Calculated properties

ωB97M-V//ωB97X-D3(BJ) run on gas-phase abstraction Pt(CH3)2(cod) + H → Pt(CH2)(CH3)(cod) + H2, cod: 1,5-cyclooctadiene finished: Eckart κ(T) for the highest transition state at T = 100 °C = 3.9, Eckart κ(T) for the highest transition state at T = 200 °C = 2.3, Eckart κ(T) for the highest transition state at T = 300 °C = 1.8, Eckart κ(T) for the highest transition state at T = 400 °C = 1.5
ωB97M-V//ωB97X-D3(BJ) run on gas-phase reaction HfCp2Cl2 + cyclo[NHSiH2NHSiH2] → Hf(NHSiH2NHSiH2(cyclo[CHCHCHCHCH]))CpCl2, second reactant: a molecular model of a silazane ring of two Si; surface modeled: silicon nitride finished: Eckart κ(T) for the highest transition state at T = 100 °C = 1, Eckart κ(T) for the highest transition state at T = 200 °C = 1, Eckart κ(T) for the highest transition state at T = 300 °C = 1, Eckart κ(T) for the highest transition state at T = 400 °C = 1
ωB97M-V//ωB97X-D3(BJ) run on the gas-phase reaction HfCpCl3 + SiH3NHSiH3 → Hf(N(SiH3)2)CpCl2 + HCl, second reactant: a molecular model of an imide bridge; surface modeled: silicon nitride finished: Eckart κ(T) for the highest transition state at T = 100 °C = 1, Eckart κ(T) for the highest transition state at T = 200 °C = 1, Eckart κ(T) for the highest transition state at T = 300 °C = 1, Eckart κ(T) for the highest transition state at T = 400 °C = 1
ωB97M-V//ωB97X-D3(BJ) run on addition channel of the gas-phase MoO2I2 + NH3 reaction leading to Mo(NH2O)(OH)I2 finished: Eckart-barrier tunnelling transmission coefficient at 100 °C for the highest saddle point along the triplet reaction path = 1.1, Eckart-barrier tunnelling transmission coefficient at 200 °C for the highest saddle point along the triplet reaction path = 1.1, Eckart-barrier tunnelling transmission coefficient at 300 °C for the highest saddle point along the triplet reaction path = 1, Eckart-barrier tunnelling transmission coefficient at 400 °C for the highest saddle point along the triplet reaction path = 1
ωB97M-V//ωB97X-D3(BJ) run on gas-phase reaction Hf(CH3)2Cp2 + Si(O)(OSiH3)2 → Hf(OSi(OSiH3)2(cyclo[CHCHCHCHCH]))(CH3)2Cp, second reactant: a molecular model of a silanone, which is an Si=O; surface modeled: silica finished: Eckart κ(T) for the highest transition state at T = 100 °C = 1, Eckart κ(T) for the highest transition state at T = 200 °C = 1, Eckart κ(T) for the highest transition state at T = 300 °C = 1, Eckart κ(T) for the highest transition state at T = 400 °C = 1
ωB97M-V//ωB97X-D3(BJ) run on RhCl(PF3)2 + N2H4 → Rh(NH2)2Cl(PF3)2 (gas phase, oxidative addition) (remark: spin-contaminated) finished: ratio of the Eckart tunneling-corrected to the uncorrected rate constant at 100 °C (highest TS, singlet pathway) = 1.4, ratio of the Eckart tunneling-corrected to the uncorrected rate constant at 200 °C (highest TS, singlet pathway) = 1.2, ratio of the Eckart tunneling-corrected to the uncorrected rate constant at 300 °C (highest TS, singlet pathway) = 1.1, ratio of the Eckart tunneling-corrected to the uncorrected rate constant at 400 °C (highest TS, singlet pathway) = 1.1
ωB97M-V//ωB97X-D3(BJ) run on gas-phase reaction Hf(CH3O)(MeCp)2(CH3) + cyclo[NHSiH2NHSiH2] → Hf(NHSiH2NHSiH2CH3)(CH3O)(MeCp)2, second reactant: a molecular model of a silazane ring of two Si; surface modeled: silicon nitride finished: Eckart κ(T) for the highest transition state at T = 100 °C = 1, Eckart κ(T) for the highest transition state at T = 200 °C = 1, Eckart κ(T) for the highest transition state at T = 300 °C = 1, Eckart κ(T) for the highest transition state at T = 400 °C = 1
ωB97M-V//ωB97X-D3(BJ) run on gas-phase abstraction Ru(cymene)(chd) + H → Ru(cyclo[CH2CHCHCHCHCH])(cymene) + H2, chd: 1,3-cyclohexadiene, cymene: p-cymene finished: Eckart κ(T) for the highest transition state at T = 100 °C = 2.2, Eckart κ(T) for the highest transition state at T = 200 °C = 1.7, Eckart κ(T) for the highest transition state at T = 300 °C = 1.4, Eckart κ(T) for the highest transition state at T = 400 °C = 1.3
ωB97M-V//ωB97X-D3(BJ) run on gas-phase silylation MoH2Cp2 + SiH2Cl2 → MoH(SiHCl2)Cp2 + H2 finished: Eckart κ(T) for the highest transition state at T = 100 °C = 1.1, Eckart κ(T) for the highest transition state at T = 200 °C = 1.1, Eckart κ(T) for the highest transition state at T = 300 °C = 1.1, Eckart κ(T) for the highest transition state at T = 400 °C = 1
ωB97M-V//ωB97X-D3(BJ) run on oxidative addition Ir(acac)(cod)(g) + SiH4(g) → IrH(SiH3)(acac)(cod)(g), acac: acetylacetonate, cod: 1,5-cyclooctadiene finished: Eckart κ(T) for the highest transition state at T = 100 °C = 1, Eckart κ(T) for the highest transition state at T = 200 °C = 1, Eckart κ(T) for the highest transition state at T = 300 °C = 1, Eckart κ(T) for the highest transition state at T = 400 °C = 1
ωB97M-V//ωB97X-D3(BJ) run on the gas-phase ligand exchange Ru(C2H5)Cp(CO)2 + BH3 → RuHCp(CO)2 + BH2CH2CH3 finished: Eckart κ(T) for the highest transition state at T = 100 °C = 1, Eckart κ(T) for the highest transition state at T = 200 °C = 1, Eckart κ(T) for the highest transition state at T = 300 °C = 1, Eckart κ(T) for the highest transition state at T = 400 °C = 1
ωB97M-V//ωB97X-D3(BJ) run on the gas-phase abstraction MoCl4 + SiH3 → MoCl3 + SiH3Cl finished: Eckart κ(T) for the highest transition state at T = 100 °C = 1, Eckart κ(T) for the highest transition state at T = 200 °C = 1, Eckart κ(T) for the highest transition state at T = 300 °C = 1, Eckart κ(T) for the highest transition state at T = 400 °C = 1
ωB97M-V//ωB97X-D3(BJ) run on exchange reaction BCl3(g) + SiH2Cl2(g) → BHCl2(g) + SiHCl3(g) finished: Eckart κ(T) for the highest transition state at T = 100 °C = 1, Eckart κ(T) for the highest transition state at T = 200 °C = 1, Eckart κ(T) for the highest transition state at T = 300 °C = 1, Eckart κ(T) for the highest transition state at T = 400 °C = 1
ωB97M-V//ωB97X-D3(BJ) run on the gas-phase protolysis Ru(dmpd)2 + HCl → Ru(dmpd)Cl + Hdmpd, Hdmpd: 2,4-dimethyl-1,3-pentadiene, dmpd: 2,4-dimethylpentadienyl finished: Eckart κ(T) for the highest transition state at T = 100 °C = 1, Eckart κ(T) for the highest transition state at T = 200 °C = 1, Eckart κ(T) for the highest transition state at T = 300 °C = 1, Eckart κ(T) for the highest transition state at T = 400 °C = 1
ωB97M-V//ωB97X-D3(BJ) run on gas-phase abstraction Cu(iPr-amd) + H → Cu(CH3CH(CH3)NC(CH3)NC(CH3)CH3) + H2, iPr-amd: N,N'-diisopropylacetamidinate finished: Eckart κ(T) for the highest transition state at T = 100 °C = 1, Eckart κ(T) for the highest transition state at T = 200 °C = 1, Eckart κ(T) for the highest transition state at T = 300 °C = 1, Eckart κ(T) for the highest transition state at T = 400 °C = 1
ωB97M-V//ωB97X-D3(BJ) run on insertion TiCl4(g) + SiCl2(g) → Ti(SiCl3)Cl3(g) finished: Eckart κ(T) for the highest transition state at T = 100 °C = 1, Eckart κ(T) for the highest transition state at T = 200 °C = 1, Eckart κ(T) for the highest transition state at T = 300 °C = 1, Eckart κ(T) for the highest transition state at T = 400 °C = 1